Computed values

| crystal | method | interface energy [J/m²] |
|---|---|---|
| NbCr₂/AlN(0001̄) Schottky junction | r2SCAN | 2.67 |